r2SCAN gives Zr substituting for Al at the Σ9 (221)[1-10] symmetric tilt grain boundary in CsCl-type NiAl (1 Zr per 0.25 nm² of GB, tension ⊥ GB, 0 K, fixed lateral cell, 56-site bicrystal, min. lateral size 4.0 Å, GB–GB distance 14 Å, ε = 0 at the clean bicrystal's length) (remark: a lower structure of the boundary may exist) a distance between the Al-Ni neighbours that the load stretches most (at 0% strain) of 2.41 Å and a largest void radius at 0% strain (measured to the nearest nucleus) of 2.1 Å.